Rb3YF6 (P-31c) / r²SCAN / density: 3.24 g cm⁻³ / energy relative to competing phases: 35 meV per atom / cohesive energy per atom: 4.70 eV atom⁻¹
KCoO2 (I-42d) / PBE / density: 3.57 g cm⁻³ / energy relative to competing phases: 26 meV per atom / cohesive energy per atom: 4.26 eV atom⁻¹ / density of states at the Fermi level: 0.41 per eV per atom; vs experimental value: KCoO2 (tetragonal, P4/nmm): density = 3.65 g/cm³ (powder, directly measured, not X-ray density)
YScS3 (Pnma) / PBE / heat of formation: -2.02 eV atom⁻¹
silver hexafluoroantimonate (R-3) / HSE06 / theoretical minimum direct band gap: 3.74 eV
NiScF6 (R-3), element: Li / r2SCAN+U / mean binding energy of lithium in the interstices: 5.91 eV atom⁻¹ / average open-circuit voltage (OCV) for Li insertion: 5.91 V / volumetric swelling on lithium uptake: 2.4 % / lithium uptake in atoms per formula unit: 1 / energy above competing phases after full Li insertion: 32 meV per atom
U2Pu3Nb2O12 (C2/m) / r²SCAN / mean discharge potential against lithium with a lower cut-off of 0.05 V: 0.32 V / Li storage capacity down to 0.05 V: 406 mAh/g / ΔV/V0 after Li uptake to a lower cutoff of 0.05 V: 58 %
Li2SiH6 (P42/mnm) / r²SCAN / heat of formation: -0.17 eV atom⁻¹
RbVF3 (Pm-3m) / r2SCAN+U / maximum on-site magnetic moment: 2.28 Bohr magnetons / spontaneous magnetization: 0.00 T / energy change from FM to the most stable non-FM ordering: -32 meV per magnetic atom